WC predicts that Sr2TiPtO6 [I4/m] (remark: doubtful) has an electron band mass of 0.39 m0.
r2SCAN meta-GGA gives Nb2Co2SiGe [P-4m2] (+1.2% uniaxial strain along [001]) (remark: doubtful) an electron band mass of 0.27 m0.
DFT (PBEsol) predicts that MgCd5ZnTe7 [R3m] (uniaxially strained by +2% along [11-20], zero transverse strain) has an electron band mass of 0.07 m0.
mTASK gives GaI2 (gallium diiodide) [Cm] an electron band mass of 1.36 m0.
HSE06 hybrid DFT gives AuCuBrI [P3m1] an electron band mass of 0.18 m0.
DFT (PBEsol) gives HfTi3Si2C6 [P3m1] (+1.6% uniaxial strain along [11-20]) (remark: doubtful) an electron band mass of 0.65 m0.
r²SCAN+SOC gives Na2ThSb2 [P-3m1] (+1.5% shear strain between [1-100] and [11-20]) (remark: doubtful) an electron band mass of 0.67 m0.
mBJ predicts that Ca3Sc2O6 [I4/mmm] has an electron band mass of 2.62 m0.